First-principles data

At the transition-state theory on r2SCAN+rVV10 level, a lone Ru adatom at a square-microfaceted A step on Cu(111) (remark: this method missed its lab check on barriers; the adatom is metastable, as it's lower once it enters or rearranges the surface; the prefactor is assumed, and may be tenfold off) shows a rate constant k(25 °C) per path for descent of the step by the exchange mechanism of 5.4e+09 s⁻¹, a rate constant k(100 °C) per path for descent of the step by the exchange mechanism of 1.7e+10 s⁻¹ and a rate constant k(250 °C) per path for descent of the step by the exchange mechanism of 6e+10 s⁻¹.

At the transition-state theory on PBEsol with r2SCAN+rVV10's prefactor level, a single Ru adatom at a close-packed step of Ir(100) (remark: the same calculation in r2SCAN+rVV10 missed its lab check on barriers; functionals disagree on its spin; the prefactor is assumed, and may be tenfold off) shows a rate constant k(25 °C) per path for descent of the step by the exchange mechanism of 3.7e-10 s⁻¹, a rate constant k(100 °C) per path for descent of the step by the exchange mechanism of 9.4e-06 s⁻¹, a rate constant k(250 °C) per path for descent of the step by the exchange mechanism of 0.99 s⁻¹ and a rate constant k(400 °C) per path for descent of the step by the exchange mechanism of 600 s⁻¹.

According to transition-state theory on r2SCAN+rVV10 with PBEsol's prefactor, one Cu adatom at the triangular-microfaceted B step of the Rh(111) surface (remark: this method missed its lab check on barriers; the slab's magnetism may be an artefact; the prefactor is assumed, and may be tenfold off) has a rate constant k(25 °C) per path for descent of the step by the exchange mechanism of 210 s⁻¹, a rate constant k(100 °C) per path for descent of the step by the exchange mechanism of 21000 s⁻¹, a rate constant k(250 °C) per path for descent of the step by the exchange mechanism of 4.1e+06 s⁻¹ and a rate constant k(400 °C) per path for descent of the step by the exchange mechanism of 7.6e+07 s⁻¹.

According to transition-state theory on PBEsol, one Rh adatom at the triangular-microfaceted B step of the Ru(0001) surface (remark: the same calculation in r2SCAN+rVV10 missed its lab check on barriers; the prefactor is assumed, and may be tenfold off) has a rate constant k(25 °C) per path for descent of the step by the exchange mechanism of 0.19 s⁻¹, a rate constant k(100 °C) per path for descent of the step by the exchange mechanism of 88 s⁻¹, a rate constant k(250 °C) per path for descent of the step by the exchange mechanism of 97000 s⁻¹ and a rate constant k(400 °C) per path for descent of the step by the exchange mechanism of 4.7e+06 s⁻¹.